With r²SCAN, we obtain for an O atom (bonded to 1 In and 3 Zn; 1.99 Å from the defect) at interstitial H (charge -1; as a hydroxyl; nearest metals In at 2.6 Å, Zn at 2.6 Å, In at 2.6 Å, In at 2.6 Å and Zn at 2.7 Å) in In-Ga-Zn oxide (amorphous, 2:1:1 metal atomic ratio) (remark: such values missed their lab check; a learned potential made the glass; it may ionize in a larger cell; metals trap two of the electrons, and in HSE06 such forms are almost never as stable as charge +1) a ¹⁷O quadrupole coupling C_Q (eQV_zz/h) of -2.51 MHz and a quadrupole asymmetry parameter η of 0.08.